Calculated properties

Compound  Space group  Case  Method  Remark  Computed band gap [eV]
NbFe2Co8  C2/m  -  DFT-HSE06  -  0.00
Pb4HgSTe4  I4mm, #107  -  DFT-PBEsol  -  0.00
Sr4Te3  R-3m  -1.6% uniaxial strain along [1-100]  DFT-PBEsol  -  0.00
MnFe5Ni2  I4/mmm  -  optPBE-vdW  -  0.00
beta-tetrathiafulvalene (C6H4S4)  -  external pressure of 3 GPa  HSE06+D3  -  2.38
B2 IrAl  Pm-3m  +2% uniaxial strain along [110]  MS1  -  0.00
CCl3F3Ge  C2/m, #12  [100] axis strained by +3%, remaining dimensions unchanged  GW (G₀W₀@r2SCAN)  doubtful: the step to a band edge, which was taken from another method's bands, may not hold here  8.85
Sn3Ti3C4Ge2  P3m1, #156  external pressure of 1 GPa  DFT-HSE06  -  0.00
KBrCl6  C2/m, #12  sheared by +1.5% between the [100] and [010] axes  LAK  -  2.46
HfZr2Zn3  I4/mmm  I4/mmm order with 56% unlike pairs  optPBE-vdW  -  0.00
Sn3Ge4SeTe6  C2/m  -  vdW-DF-cx  -  0.25
Sc2Y2GaSb5  R-3m, #166  -  DFT-HSE06  -  0.00